{"compound": "Mg at the Σ3 symmetric tilt boundary with (111) boundary plane and [1-10] tilt axis in fcc Al", "system": "A = 0.83 nm² per solute", "method": "DFT (r2SCAN)", "remark": "only its sign was checked against measurements", "effect of solute on work of separation, per solute atom, Rice-Wang (positive = cohesion-enhancing, negative = embrittling), ground-state solute site on either fracture surface [eV]": -0.27, "ΔW_sep per unit area with the solute on its preferred fracture surface, at the most stable site [J/m2]": -0.05}
{"compound": "interfacial H in the Ru(0001)/Ti-TiN(111) coincidence interface (Ti-terminated TiN)", "system": "solute coverage 1 atom per 1.01 nm², 16:13 coincidence cell, 13.9° rotation, TiN strained 0.3% and 0.3%", "method": "RPBE", "remark": "the same calculation in r2SCAN missed its lab check; an idealized interface, with no sites tried inside the TiN; the conductor would break within itself first", "solute-induced change in the work of separation per solute atom in the Rice-Wang model, solute on the TiN side after fracture (negative = embrittling) [eV]": -1.09}
{"compound": "Mn at the coincidence interface of Rh(111) with Si-terminated 3C-SiC(111)", "system": "one solute atom per 0.75 nm², matched at 4:3 surface cells, rotated by 30°, SiC strained by 0.7% and 0.7%", "method": "DFT (PBEsol)", "remark": "the same calculation in r2SCAN missed its lab check; an idealized interface, with no sites tried inside the SiC; the conductor would break within itself first; includes a transfer of charge that parted faces wouldn't have", "solute-induced change in the work of separation per solute atom in the Rice-Wang model, solute on the SiC side after fracture (negative = embrittling) [eV]": 0.71}
{"compound": "S substituting for Al at the coincidence interface of Al3Sc(111) with N-terminated WC-type TaN(0001)", "system": "one solute atom per 0.87 nm², matched at 1:4 surface cells, rotated by 0°, TaN strained by -1.6% and -1.6%", "method": "DFT (r2SCAN)", "remark": "this method missed its lab check; an idealized interface, with no sites tried inside the TaN; the fracture surfaces are metastable; the conductor would break within itself first", "solute-induced change in the work of separation per solute atom in the Rice-Wang model, solute on the Al3Sc side after fracture (negative = embrittling) [eV]": -1.25, "ΔW_sep/A, solute on the Al3Sc fracture surface [J/m2]": -0.23}
{"compound": "interstitial N at the (101)[010] symmetric tilt grain boundary in θ-CuAl2", "system": "one solute atom per 0.92 nm²", "method": "RPBE", "remark": "not checked against measurements; a lower structure of the clean boundary exists", "effect of solute on work of separation, per solute atom, Rice-Wang (positive = cohesion-enhancing, negative = embrittling), ground-state solute site on either fracture surface [eV]": 0.46}
{"compound": "Ni at the coincidence interface of Cu(111) with bcc Ta(110)", "system": "one solute per 0.78 nm² of interface, lattice-matched at 14:10 surface cells with a 10.2° twist, mismatch strain of 3.1% and -2.7% taken up by Ta", "method": "RPBE", "remark": "the same calculation in r2SCAN missed its lab check; an idealized interface, with no sites tried inside the Ta; the conductor would break within itself first", "Rice-Wang change in work of separation per solute atom, solute on the Ta fracture surface (negative if embrittling) [eV]": -0.17}
{"compound": "Ru_Ni at the Σ3 (111)[1-10] STGB in CsCl-type NiAl", "system": "A = 0.57 nm² per solute", "method": "DFT (PBEsol)", "remark": "not checked against measurements", "effect of solute on work of separation, per solute atom, Rice-Wang (positive = cohesion-enhancing, negative = embrittling), ground-state solute site on either fracture surface [eV]": 0.03}
{"compound": "hcp Ru (10-11)[1-210] symmetric tilt grain boundary containing Hf", "system": "A = 0.66 nm² per solute", "method": "RPBE", "remark": "only its sign in r2SCAN was checked against measurements", "free-surface minus interface segregation energy per solute atom (Rice-Wang, negative = embrittling), with the solute at its as-cleaved surface site [eV]": -0.27}
{"compound": "carbon at the coincidence-lattice interface of copper (111) with the nitrogen-terminated (111) face of TiN", "system": "solute coverage 1 atom per 0.66 nm², 4:3 coincidence cell, 30° rotation, TiN strained -2.4% and -2.4%", "method": "RPBE", "remark": "the same calculation in r2SCAN missed its lab check; an idealized interface, with no sites tried inside the TiN", "solute-induced change in the work of separation per solute atom in the Rice-Wang model, solute on the TiN side after fracture (negative = embrittling) [eV]": -1.44}
{"compound": "interstitial O at the coincidence interface of Pnma NiSi(010) with Ta-terminated WC-type TaN(0001)", "system": "one solute atom per 1.42 nm², matched at 5:19 surface cells, rotated by 7.4°, TaN strained by 3.5% and -3%", "method": "DFT (r2SCAN)", "remark": "this method missed its lab check; an idealized interface, with no sites tried inside the TaN; the host has moments that may be an artifact; the conductor would break within itself first", "solute-induced change in the work of separation per solute atom in the Rice-Wang model, solute on the NiSi side after fracture (negative = embrittling) [eV]": -0.84, "ΔW_sep/A, solute on the NiSi fracture surface [J/m2]": -0.09}
{"compound": "Cl at the coincidence interface of Rh(111) with TiN(001)", "system": "one solute atom per 1.00 nm², matched at 16:11 surface cells, rotated by 4.3°, TiN strained by 2.4% and -0.8%", "method": "DFT (r2SCAN)", "remark": "this method missed its lab check; an idealized interface, with no sites tried inside the TiN; the host has moments that may be an artifact", "Rice-Wang change in work of separation per solute atom, solute on the Rh fracture surface (negative if embrittling) [eV]": -3.30, "change in the Griffith work of interfacial separation due to the solute (solute on the Rh fracture surface) [J/m2]": -0.53}
{"compound": "Ta at the Σ5 symmetric tilt grain boundary on the (210) plane with [001] tilt axis in fcc Cu", "system": "A = 0.86 nm² per solute", "method": "DFT (r2SCAN)", "remark": "only its sign was checked against measurements", "effect of solute on work of separation, per solute atom, Rice-Wang (positive = cohesion-enhancing, negative = embrittling), ground-state solute site on either fracture surface [eV]": 0.11, "ΔW_sep per unit area with the solute on its preferred fracture surface, at the most stable site [J/m2]": 0.02}